| compound | space group | case | method | mean nearest-neighbour distance [Å] | z_max − z_min of the slab's atomic positions [Å] | separation of the closest pair of atoms [Å] |
|---|---|---|---|---|---|---|
| monoclinic K₂CaSn₂S₄ | No. 12 | (1 0 0) surface plane, 19.5 Å thick film | HSE06 | 2.703 | 18.76 | 2.473 |